First-principles data

PtPd4Bi in C2/m, monoclinic
functional: r²SCAN+SOC
remark: doubtful: it includes the strain energy of another functional's geometry
energy of formation: -0.12 eV/atom

ScHf4N4 in I4/m
functional: MS-B86bl
remark: doubtful: it includes the strain energy of another functional's geometry
energy of formation: -1.53 eV/atom

Zn12SbAs7O24 in P1
functional: HSE06
remark: doubtful: it includes the strain energy of another functional's geometry
energy of formation: -1.44 eV/atom

V5Cr4 in I4/mmm, tetragonal
functional: r2SCAN
energy of formation: 0.04 eV/atom

Y4CSn2 in I4/mmm, tetragonal
functional: r²SCAN+rVV10
energy of formation: -0.89 eV/atom

CrMoFe in Cmmm
functional: PBEsol
energy of formation: 0.09 eV/atom

Ga2Al3Sb5 in Cm
functional: r2SCAN
energy of formation: -0.24 eV/atom

Ta2TiW3Mo10 in Pmmm, orthorhombic
functional: MS1
remark: doubtful: it includes the strain energy of another functional's geometry
energy of formation: -0.11 eV/atom

CaHgO2 in P63/mmc
functional: PBEsol
energy of formation: -1.82 eV/atom

PbSnS2 in P21/c
functional: HSE06
remark: doubtful: it includes the strain energy of another functional's geometry
energy of formation: -0.51 eV/atom

IrRh4Al5 in P4/mmm
functional: LDA
remark: doubtful: it includes the strain energy of another functional's geometry
energy of formation: -1.08 eV/atom

Zr2Mo3WO16 in P1, triclinic
functional: r2SCAN
energy of formation: -2.61 eV/atom

Ti3Pd4In2 in P-3m1
functional: PBEsol
energy of formation: -0.55 eV/atom

TiTaO4 in P21/c, monoclinic
functional: r2SCAN
energy of formation: -3.14 eV/atom

Ta4SeS in Imma, orthorhombic
functional: mBEEF
remark: doubtful: it includes the strain energy of another functional's geometry
energy of formation: -0.46 eV/atom

Cs2AgCl7 in I4/mmm, tetragonal
functional: PBEsol
energy of formation: -1.06 eV/atom